Simulation summary

Calculations on Sb_Ti in r-Al2Ti (substitution level 1/8) with DFT-LDA yield a density of states within about 0.4 eV of the Fermi level of 0.540 states/eV per atom.

Calculations on Pt substituting for Ni (next to 7 Ni and 5 Ti) in Ti2Ni3 [Cmcm] (16.7% Pt) with r²SCAN+rVV10 yield a density of states within about 0.4 eV of the Fermi level of 0.713 states/eV per atom.

With r²SCAN+SOC, we obtain for V_Al^0 in intermetallic La2Au2Al [P4/mbm, #127] (supercell size: 30 atoms) a density of states within about 0.4 eV of the Fermi level of 0.675 states/eV per atom.

With DFT (r2SCAN), we obtain for Cl_S (site 1 of 2) in cesium cobalt sulfide (CsCoS2) [Immm, #71] (substitution level 1/16) a density of states within about 0.4 eV of the Fermi level of 0.364 states/eV per atom, a spin polarisation near the Fermi level of 34.26 %, a net spin moment of the cell of 30.37 μB and a largest spin moment on one atom of 2.554 μB.

Calculations on intermetallic RuCo2Rh6 [Immm, #71] with DFT (PBEsol) yield a density of states within about 0.4 eV of the Fermi level of 1.422 states/eV per atom, a spin polarisation near the Fermi level of 0.38 %, a largest spin moment on one atom of 0.802 μB and an energy of mixing from RuRh8 and RuCo8 in the I4/mmm structure of 44.14 meV/atom.

Calculations on Hf5TiCo4Li6 [Amm2] with DFT (r2SCAN) yield a density of states within about 0.4 eV of the Fermi level of 0.690 states/eV per atom and an energy of mixing from Hf3Co2Li3 and Ti3Co2Li3 in the P-62m structure of 6.294 meV/atom.

With DFT (r2SCAN), we obtain for a neutral As vacancy (site 1 of 2) in GaAl2N2As [P3m1] (48-atom cell) a density of states within about 0.4 eV of the Fermi level of 0.124 states/eV per atom.

With DFT (r2SCAN), we obtain for Zr8Zn4In3Ga [Immm] a density of states within about 0.4 eV of the Fermi level of 0.680 states/eV per atom.

With DFT-LDA, we obtain for Sn_Si (site 6 of 6) in Si2CGe [Pmm2, #25] (substitution level 1/24) a density of states within about 0.4 eV of the Fermi level of 0.128 states/eV per atom.

Calculations on Sn_Pt^0 in intermetallic Pt2Pd8Sn [P-1, #2] (supercell size: 33 atoms) with DFT (PBEsol) yield a density of states within about 0.4 eV of the Fermi level of 1.012 states/eV per atom.

Calculations on tantalum cobalt boride (TaCo2B4) [Immm, #71] with DFT (r2SCAN) yield a density of states within about 0.4 eV of the Fermi level of 0.285 states/eV per atom.

With AM05, we obtain for Pd_Pt in platinum bismuth selenide (Pt3Bi2Se2) [I213, #199] (substitution level 1/12) a density of states within about 0.4 eV of the Fermi level of 0.267 states/eV per atom.

With hybrid DFT (HSE06), we obtain for In_Mg (2-fold site) in intermetallic BaMg5Au2 [Immm, #71] (substitution level 1/20) a density of states within about 0.4 eV of the Fermi level of 0.447 states/eV per atom.

With hybrid DFT (HSE06), we obtain for V_Y^0 in ZnCuPtY3Mg3 [P3, #143] (supercell size: 27 atoms) a density of states within about 0.4 eV of the Fermi level of 0.652 states/eV per atom.

Calculations on V_Os^0 in uranium osmium boride (UOs3B2) [P6/mmm, #191] (supercell size: 36 atoms) with DFT (PBEsol) (remark: doubtful) yield a density of states within about 0.4 eV of the Fermi level of 0.815 states/eV per atom, a net spin moment of the cell of 6.655 μB and a largest spin moment on one atom of 1.129 μB.

Calculations on La2Rh3PdGa4 [C222] with DFT (r2SCAN) yield a density of states within about 0.4 eV of the Fermi level of 0.594 states/eV per atom.

With DFT (r2SCAN), we obtain for Na_Sr in intermetallic SrRuIr2Ga4 [R-3m, #166] (substitution level 1/4) a density of states within about 0.4 eV of the Fermi level of 0.380 states/eV per atom.

Calculations on Zn_Pd (site 4 of 4) in intermetallic RhPt4Pd7 [P-3m1, #164] (14.3% Zn doping) with LDA+SOC yield a density of states within about 0.4 eV of the Fermi level of 1.352 states/eV per atom.

Calculations on intermetallic YTi2Al4 [I4/mmm, #139] with r²SCAN+rVV10 yield a density of states within about 0.4 eV of the Fermi level of 0.855 states/eV per atom.

Calculations on calcium platinum silicide (Ca2PtSi) [R3m, #160] with hybrid DFT (HSE06) yield a density of states within about 0.4 eV of the Fermi level of 0.519 states/eV per atom.

With MS1, we obtain for W_Hf in dihafnium silicide [I4/mcm, #140] (substitution level 1/16) a density of states within about 0.4 eV of the Fermi level of 0.422 states/eV per atom.

Calculations on Hg_i^0 in intermetallic Rb5Hg19 [I4/m, #87] (supercell size: 24 atoms) with DFT (PBEsol) yield a density of states within about 0.4 eV of the Fermi level of 0.374 states/eV per atom.

Calculations on intermetallic Nb2IrAl3 [P63/mmc, #194] with MS0 yield a density of states within about 0.4 eV of the Fermi level of 0.515 states/eV per atom.

Calculations on V_Cu^0 in intermetallic AgCuAl6 [Fm-3m, #225] (supercell size: 32 atoms) with TM (remark: doubtful) yield a density of states within about 0.4 eV of the Fermi level of 0.396 states/eV per atom.

Calculations on V_Sb^0 in AuSrSbSe3 [P21/m, #11] (supercell size: 24 atoms) with SOGGA yield a density of states within about 0.4 eV of the Fermi level of 0.352 states/eV per atom.

With r²SCAN+rVV10, we obtain for MnAu5Zn2 [Pbam] a density of states within about 0.4 eV of the Fermi level of 0.328 states/eV per atom, a spin polarisation near the Fermi level of -14.11 % and a largest spin moment on one atom of 4.242 μB.

Calculations on Sn_S^0 in SnTaSSe3 [P3m1, #156] (supercell size: 24 atoms) with HSE06+D3(BJ) yield a density of states within about 0.4 eV of the Fermi level of 0.208 states/eV per atom.

Calculations on V_C^0 (next to 4 Si) in WSi2C3 [P3m1, #156] (supercell size: 24 atoms) with DFT (PBEsol) yield a density of states within about 0.4 eV of the Fermi level of 0.333 states/eV per atom.

With DFT (PBEsol), we obtain for S_N (site 3 of 3) in AlB3N3As [Pm, #6] (substitution level 1/12) a density of states within about 0.4 eV of the Fermi level of 0.189 states/eV per atom.

With GFN1-xTB (tight binding), we obtain for Ge7Si5C2 [R3m, #160] a density of states within about 0.4 eV of the Fermi level of 0.105 states/eV per atom.

Calculations on FeNi7 [P4/mmm] with DFT (r2SCAN) yield a density of states within about 0.4 eV of the Fermi level of 0.943 states/eV per atom, a spin polarisation near the Fermi level of -69.91 % and a largest spin moment on one atom of 3.158 μB.

Calculations on intermetallic Ti3Pt2Ni [P21/m, #11] with DFT (PBEsol) yield a density of states within about 0.4 eV of the Fermi level of 0.945 states/eV per atom.